{"compound": "monoclinic IrCo2Ni8", "space_group": "C2/m, No. 12", "system": "-3% uniaxial strain along [010]", "method": "PBEsol", "density of states within about 0.4 eV of the Fermi level [states/eV per atom]": 1.361, "spin polarisation near the Fermi level [%]": -43.21, "largest spin moment on one atom [μB]": 1.732, "energy relative to the unstrained cell [meV/atom]": 5.148, "uniaxial stress, positive in tension [GPa]": -4.883}